Computed values

r2SCAN+rVV10 gives the reaction O-H* + Hf(MeCp)2Me(OMe) → O-Hf(MeCp)2(OMe)* + CH4 (Hf(MeCp)2Me(OMe) = methoxo(methyl)bis(methylcyclopentadienyl)hafnium) on 4H-SiC(0001) with 1 ML of OH (one atop each surface Si) (surface cell area 0.98 nm²) (remark: on the hexagonally stacked one of this polytype's two terraces) a product-state length of the newly formed Hf–O bond of 2.11 Å.
r2SCAN+rVV10 gives the reaction Hf(OtBu)4 → Hf(OtBu)3* + OtBu* (Hf(OtBu)4 = tetrakis(tert-butoxo)hafnium) on bare amorphous Al2O3 (1.11 nm² cell) (remark: one patch of a glass that a learned potential made) a product-state length of the newly formed Hf–O bond of 2.05 Å and a product-state length of the newly formed O–Al bond of 1.91 Å.
r2SCAN+rVV10 predicts that the reaction O-H* + HfCp(NMe2)3 → O-Hf(NMe2)3* + CpH (with further changes of bonds; HfCp(NMe2)3 = (cyclopentadienyl)tris(dimethylamido)hafnium) on low-cristobalite SiO2(101) carrying 4.9 single (non-geminal) silanols per nm² (surface cell area 1.63 nm²) (remark: other bonds change too) has a product-state length of the newly formed Hf–O bond of 2.01 Å.
r2SCAN+rVV10 gives the reaction HfCp(NMe2)3 → Hf(C5H5)(NMe2)2* + NMe2* (with further changes of bonds; HfCp(NMe2)3 = (cyclopentadienyl)tris(dimethylamido)hafnium) on amorphous InGaZnO4 with 6.9 OH per nm² (1.16 nm² cell) (remark: one patch of a glass that a learned potential made; other bonds change too; the slab has a lower form) a product-state length of the newly formed Hf–O bond of 2.09 Å and a product-state length of the newly formed N–Ga bond of 2.13 Å.
r2SCAN+rVV10 gives the reaction O-H* + HfCp(NMe2)3 → O-Hf(NMe2)3* + CpH (HfCp(NMe2)3 = (cyclopentadienyl)tris(dimethylamido)hafnium) on hydroxylated monoclinic HfO2(-111), with 2.3 terminal OH and 2.3 bridging OH per nm² (1.31 nm² cell) a product-state length of the newly formed Hf–O bond of 1.92 Å.
r2SCAN+rVV10 predicts that the reaction O-H* + HfCp2Me2 → O-Hf(C5H5)Me2* + CpH (HfCp2Me2 = bis(cyclopentadienyl)dimethylhafnium) on wurtzite CoO(0001) with 5.7 bridging OH per nm² (a model of native cobalt oxide) (surface cell area 1.40 nm²) has a product-state length of the newly formed Hf–O bond of 2.01 Å.